Computed values

formula	space group	theory	result
Sr3Ag2Al7	R-3m	r²SCAN	ε2^inter(0.5 eV) 74; ε2^inter(0.75 eV) 44; ε2^inter(1 eV) 32; ε2^inter(1.25 eV) 25; ε2^inter(1.5 eV) 24; ε2^inter(2 eV) 19
CaAu4As2	R-3m	r²SCAN	average volume per atom 20.0 Å³ per atom